Computed values

At the DFT-r2SCAN level, Mo5Ta6Ti (Cmmm) shows a nearest-neighbour Ta–Mo distance of 2.76 Å and a nearest-neighbour Ti–Ta distance of 2.81 Å.
According to DFT-r2SCAN, Rb2Pu(BO3)2 (R-3m) has a nearest-neighbour B–O distance of 1.38 Å, a nearest-neighbour Pu–O distance of 2.24 Å and a nearest-neighbour Rb–O distance of 2.95 Å.
According to DFT-r2SCAN, AgBiO8Se2 (I-4) has a nearest-neighbour Se–O distance of 1.66 Å, a nearest-neighbour Bi–O distance of 2.46 Å and a nearest-neighbour Ag–O distance of 2.51 Å.
At the DFT-r2SCAN level, AlIn5Zr6 (Immm) shows a nearest-neighbour Zr–Al distance of 3.04 Å, a nearest-neighbour Zr–In distance of 3.05 Å and an In–In nearest-neighbor distance of 3.09 Å.
At the DFT-r2SCAN level, AsGd2O2SbZn2 (P4mm) shows a nearest-neighbour Gd–O distance of 2.29 Å, a nearest-neighbour Zn–As distance of 2.56 Å and a nearest-neighbour Zn–Sb distance of 2.69 Å.
At the r²SCAN+rVV10 level, I8Pt3 (P4_12_12) shows a nearest-neighbour Pt–I distance of 2.62 Å.
At the r²SCAN+rVV10 level, AsCl6CuTl (C2) shows a nearest-neighbour Cu–Cl distance of 2.23 Å, a nearest-neighbour As–Cl distance of 2.26 Å and a nearest-neighbour Tl–Cl distance of 3.09 Å.
According to DFT-r2SCAN, silicon (P2_1/m) has a Si–Si nearest-neighbor distance of 2.28 Å.